Ba6P3Br2Cl (space group P-3m1); r²SCAN + SOC; valence-band spin-splitting energy: 0.00 meV; valence-band linear Rashba/Dresselhaus spin-splitting coefficient: 0.00 eV Å; CB spin splitting: 0.00 meV; conduction band spin splitting parameter αc: 0.00 eV Å
monoclinic Be(NH₃)₂Cl₂ (space group #14); r²SCAN + SOC; valence-band spin-splitting energy: 0.00 meV; valence-band linear Rashba/Dresselhaus spin-splitting coefficient: 0.00 eV Å; CB spin splitting: 0.00 meV; conduction band spin splitting parameter αc: 0.00 eV Å
orthorhombic Rb₂BaCdP₂ (space group #26); r²SCAN + SOC; valence-band spin-splitting energy: 0.00 meV; valence-band linear Rashba/Dresselhaus spin-splitting coefficient: 0.16 eV Å; CB spin splitting: 0.00 meV
monoclinic ZrTi₂O₆ (space group #8); r²SCAN + SOC; valence-band spin-splitting energy: 0.00 meV; CB spin splitting: 0.00 meV
orthorhombic RaBiO₂Br (space group #63); r²SCAN + SOC; valence-band spin-splitting energy: 0.00 meV; valence-band linear Rashba/Dresselhaus spin-splitting coefficient: 0.00 eV Å; CB spin splitting: 0.00 meV; conduction band spin splitting parameter αc: 0.00 eV Å
triclinic Tc₃Se₄Cl (space group #2); r²SCAN + SOC; valence-band spin-splitting energy: 0.00 meV; valence-band linear Rashba/Dresselhaus spin-splitting coefficient: 0.00 eV Å; CB spin splitting: 0.00 meV; conduction band spin splitting parameter αc: 0.00 eV Å
monoclinic K₂NaBP₂ (space group #12); r²SCAN + SOC; valence-band spin-splitting energy: 0.00 meV; valence-band linear Rashba/Dresselhaus spin-splitting coefficient: 0.00 eV Å; CB spin splitting: 0.00 meV; conduction band spin splitting parameter αc: 0.00 eV Å
orthorhombic CuScGeSe₃ (space group #63); r²SCAN + SOC; valence-band spin-splitting energy: 0.00 meV; valence-band linear Rashba/Dresselhaus spin-splitting coefficient: 0.00 eV Å; CB spin splitting: 0.00 meV; conduction band spin splitting parameter αc: 0.00 eV Å
Tl3LaO6 (space group P21/m); r²SCAN + SOC; valence-band spin-splitting energy: 0.00 meV; valence-band linear Rashba/Dresselhaus spin-splitting coefficient: 0.00 eV Å; CB spin splitting: 0.00 meV; conduction band spin splitting parameter αc: 0.00 eV Å
RbBrF6 (space group R-3); r²SCAN + SOC; valence-band spin-splitting energy: 0.00 meV; valence-band linear Rashba/Dresselhaus spin-splitting coefficient: 0.00 eV Å; CB spin splitting: 0.00 meV; conduction band spin splitting parameter αc: 0.00 eV Å
rhombohedral Tl₂BaTe₂ (space group #166); r²SCAN + SOC; valence-band spin-splitting energy: 0.00 meV; valence-band linear Rashba/Dresselhaus spin-splitting coefficient: 0.00 eV Å; CB spin splitting: 0.00 meV; conduction band spin splitting parameter αc: 0.00 eV Å
cubic Cd₃Al₂Si₃O₁₂ (space group #230); r²SCAN + SOC; valence-band spin-splitting energy: 0.00 meV; valence-band linear Rashba/Dresselhaus spin-splitting coefficient: 0.00 eV Å; CB spin splitting: 0.00 meV; conduction band spin splitting parameter αc: 0.00 eV Å
hexagonal Mg₃MnH₇ (space group #194); r²SCAN + SOC; valence-band spin-splitting energy: 0.00 meV; valence-band linear Rashba/Dresselhaus spin-splitting coefficient: 0.00 eV Å; CB spin splitting: 0.00 meV; conduction band spin splitting parameter αc: 0.00 eV Å
AsPO4 (space group Pnma); r²SCAN + SOC; valence-band spin-splitting energy: 0.00 meV; valence-band linear Rashba/Dresselhaus spin-splitting coefficient: 0.00 eV Å; CB spin splitting: 0.00 meV; conduction band spin splitting parameter αc: 0.00 eV Å
triclinic BaCu₂SiSeS₃ (space group #1); r²SCAN + SOC; valence-band spin-splitting energy: 0.00 meV; CB spin splitting: 0.00 meV
trigonal Rb₃AgMo₂O₈ (space group #164); r²SCAN + SOC; valence-band spin-splitting energy: 0.00 meV; valence-band linear Rashba/Dresselhaus spin-splitting coefficient: 0.00 eV Å; CB spin splitting: 0.00 meV; conduction band spin splitting parameter αc: 0.00 eV Å
triclinic C₃H₇N₅O₆ (space group #2); r²SCAN + SOC; valence-band spin-splitting energy: 0.00 meV; valence-band linear Rashba/Dresselhaus spin-splitting coefficient: 0.00 eV Å; CB spin splitting: 0.00 meV; conduction band spin splitting parameter αc: 0.00 eV Å
monoclinic LaTiTaO₆ (space group #5); r²SCAN + SOC; valence-band spin-splitting energy: 20 meV; CB spin splitting: 9 meV; conduction band spin splitting parameter αc: 0.07 eV Å
AgGaO2 (space group R3m); r²SCAN + SOC; valence-band spin-splitting energy: 44 meV; valence-band linear Rashba/Dresselhaus spin-splitting coefficient: 0.23 eV Å; CB spin splitting: 0.00 meV; conduction band spin splitting parameter αc: 0.09 eV Å
orthorhombic KPbPS₄ (space group #62); r²SCAN + SOC; valence-band spin-splitting energy: 0.00 meV; valence-band linear Rashba/Dresselhaus spin-splitting coefficient: 0.00 eV Å; CB spin splitting: 0.00 meV; conduction band spin splitting parameter αc: 0.00 eV Å
LiNb3Cl8 (space group Cmce); r²SCAN + SOC; valence-band spin-splitting energy: 0.00 meV; valence-band linear Rashba/Dresselhaus spin-splitting coefficient: 0.00 eV Å; CB spin splitting: 0.00 meV; conduction band spin splitting parameter αc: 0.00 eV Å
Cs5NaBr6 (space group C2/m); r²SCAN + SOC; valence-band spin-splitting energy: 0.00 meV; valence-band linear Rashba/Dresselhaus spin-splitting coefficient: 0.00 eV Å; CB spin splitting: 0.00 meV; conduction band spin splitting parameter αc: 0.00 eV Å
monoclinic SrZn₂(AsO₄)₂ (space group #14); r²SCAN + SOC; valence-band spin-splitting energy: 0.00 meV; valence-band linear Rashba/Dresselhaus spin-splitting coefficient: 0.00 eV Å; CB spin splitting: 0.00 meV; conduction band spin splitting parameter αc: 0.00 eV Å
Ag2TeO5 (space group Cc); r²SCAN + SOC; valence-band spin-splitting energy: 39 meV; CB spin splitting: 12 meV; conduction band spin splitting parameter αc: 0.14 eV Å
CuAu2InO6 (space group C2/c); r²SCAN + SOC; valence-band spin-splitting energy: 0.00 meV; valence-band linear Rashba/Dresselhaus spin-splitting coefficient: 0.00 eV Å; CB spin splitting: 0.00 meV; conduction band spin splitting parameter αc: 0.00 eV Å
orthorhombic ScTaPt₂Sn₂ (space group #31); r²SCAN + SOC; valence-band spin-splitting energy: 0.00 meV; valence-band linear Rashba/Dresselhaus spin-splitting coefficient: 0.09 eV Å; CB spin splitting: 12 meV; conduction band spin splitting parameter αc: 0.29 eV Å
tetragonal HgCdBr₄ (space group #115); r²SCAN + SOC; valence-band spin-splitting energy: 5 meV; valence-band linear Rashba/Dresselhaus spin-splitting coefficient: 0.17 eV Å; CB spin splitting: 0.00 meV; conduction band spin splitting parameter αc: 0.08 eV Å
TlSbCl6 (space group C2/c); r²SCAN + SOC; valence-band spin-splitting energy: 0.00 meV; valence-band linear Rashba/Dresselhaus spin-splitting coefficient: 0.00 eV Å; CB spin splitting: 0.00 meV; conduction band spin splitting parameter αc: 0.00 eV Å
Cs4RbI5 (space group Immm); r²SCAN + SOC; valence-band spin-splitting energy: 0.00 meV; valence-band linear Rashba/Dresselhaus spin-splitting coefficient: 0.00 eV Å; CB spin splitting: 0.00 meV; conduction band spin splitting parameter αc: 0.00 eV Å
C54 RuAl₂; r²SCAN + SOC; valence-band spin-splitting energy: 0.00 meV; valence-band linear Rashba/Dresselhaus spin-splitting coefficient: 0.00 eV Å; CB spin splitting: 0.00 meV; conduction band spin splitting parameter αc: 0.00 eV Å
monoclinic C₁₀H₁₂AgAsF₆N₄ (space group #15); r²SCAN + SOC; valence-band spin-splitting energy: 0.00 meV; valence-band linear Rashba/Dresselhaus spin-splitting coefficient: 0.00 eV Å; CB spin splitting: 0.00 meV; conduction band spin splitting parameter αc: 0.00 eV Å
CaYbI4 (space group C2/m); r²SCAN + SOC; valence-band spin-splitting energy: 0.00 meV; valence-band linear Rashba/Dresselhaus spin-splitting coefficient: 0.00 eV Å; CB spin splitting: 0.00 meV; conduction band spin splitting parameter αc: 0.00 eV Å